Computed values

| Compound | System | Theory | Distance from Mg to P (the 4 nearest P) [Å] | Stretching force constant between Mg and P (the 4 nearest P) [eV/Å²] |
|---|---|---|---|---|
| InP | Mg substituting for In, q = -1 | PBEsol | 2.52 | 4.2 |